When BiF3 [Cmcm] is calculated with r2SCAN, the CBM effective mass is 1.10 m₀.

We ran r2SCAN+rVV10 on RbGe2Cl5 [Cmcm] and found that its CBM effective mass is 0.29 m₀.

We ran r2SCAN+rVV10 on CdKBr2Cl [P2_1/m] and found that its CBM effective mass is 0.41 m₀.

When InHgAgF6 [P4_2nm] is calculated with r2SCAN, the CBM effective mass is 0.47 m₀.

We ran r2SCAN+rVV10 on C2H8ONI [P-1] and found that its CBM effective mass is 0.66 m₀.

We ran r2SCAN+U on AlMnO3 [P-1] and found that its CBM effective mass is 7.60 m₀.

When BiAgRbCs [Ama2] is calculated with r2SCAN+rVV10, the CBM effective mass is 0.22 m₀.

We ran r2SCAN+rVV10 on BaP2 [Pc] and found that its CBM effective mass is 0.55 m₀.

When SrAlSi5O2N7 [P1] is calculated with r2SCAN, the CBM effective mass is 0.48 m₀.

We ran r2SCAN on OsK3Cs2O6 [C2/m] and found that its CBM effective mass is 5.90 m₀.

When HoDy3Cs4Se8 [R-3m] is calculated with r2SCAN+rVV10, the CBM effective mass is 0.46 m₀.

When CoCs2SiO4 [Cmc2_1] is calculated with r2SCAN+U, the CBM effective mass is 3.70 m₀.

When MgMnVP2O8F2 [P-1] is calculated with r2SCAN+U, the CBM effective mass is 15.00 m₀.

We ran r2SCAN on Zr6Li6HCl18 [P1] and found that its CBM effective mass is 24.00 m₀.

We ran r2SCAN on Cu2MgO4 [Cmcm] and found that its CBM effective mass is 1.30 m₀.

When Re2O4Cl5 [P1] is calculated with r2SCAN+rVV10, the CBM effective mass is 14.00 m₀.

When Ag5(PO4)F2 [Amm2] is calculated with r2SCAN, the CBM effective mass is 0.45 m₀.

When Sc2TmK3O6 [C2/m] is calculated with r2SCAN, the CBM effective mass is 0.79 m₀.

We ran r2SCAN on PuMgAcO6 [P312] and found that its CBM effective mass is 12.00 m₀.

When CaFe2Sb2P6O24 [R-3] is calculated with r2SCAN+U, the CBM effective mass is 37.00 m₀.

When alumina [P-31c] is calculated with r2SCAN, the CBM effective mass is 0.41 m₀.

We ran r2SCAN on InBaF6 [P2/c] and found that its CBM effective mass is 19.00 m₀.

When CdIrNaH6 [F-43m] is calculated with r2SCAN, the CBM effective mass is 0.59 m₀.

We ran r2SCAN+rVV10 on SrSiAs2 [C2/c] and found that its CBM effective mass is 0.42 m₀.

When diaspore (aluminum oxyhydroxide) [Pnma] is calculated with r2SCAN, the CBM effective mass is 0.42 m₀.

When cobalt dioxide [C2/m] is calculated with r2SCAN+U+rVV10, the CBM effective mass is 4.00 m₀.

We ran r2SCAN+U on CaGeVO5 [C2/c] and found that its CBM effective mass is 1.90 m₀.

We ran r2SCAN on CaMgZn2H8 [P-3] and found that its CBM effective mass is 1.20 m₀.

When V2NaCs3Cl9 [C2/m] is calculated with r2SCAN+U+rVV10, the CBM effective mass is 26.00 m₀.

When HgCdTe2 [R3m] is calculated with r2SCAN+rVV10, the CBM effective mass is 0.03 m₀.

We ran r2SCAN+rVV10 on Ba2HfSe4 [I4/mmm] and found that its CBM effective mass is 0.25 m₀.

When BaInSb [P3m1] is calculated with r2SCAN+rVV10, the CBM effective mass is 0.36 m₀.